With r2SCAN, we obtain for CoAl (Pm-3m) (in shear on (110) along [1-11], other stresses relaxed) (remark: run without spin, though a magnetic state lies lower at the highest stress) an elastic strain energy per atom at a shear strain of 1.4% of 0.8 meV atom⁻¹, an elastic strain energy per atom at a shear strain of 3.5% of 5.2 meV atom⁻¹, an elastic strain energy per atom at a shear strain of 7% of 19.7 meV atom⁻¹, an elastic strain energy per atom at a shear strain of 10.5% of 42.0 meV atom⁻¹, an elastic strain energy per atom at a shear strain of 14% of 70.5 meV atom⁻¹ and an elastic strain energy per atom at a shear strain of 17.5% of 103.7 meV atom⁻¹.

With r2SCAN, we obtain for titanium diboride (P6/mmm, No. 191) (AlB2-type crystal, [2-1-10] tensile test, cell otherwise free to relax) an E_strain at tensile strain ε = 1% of 1.7 meV atom⁻¹, an E_strain at tensile strain ε = 2.5% of 10.4 meV atom⁻¹, an E_strain at tensile strain ε = 5% of 39.6 meV atom⁻¹, an E_strain at tensile strain ε = 7.5% of 84.9 meV atom⁻¹, an E_strain at tensile strain ε = 10% of 143.9 meV atom⁻¹ and an E_strain at tensile strain ε = 12.5% of 214.0 meV atom⁻¹.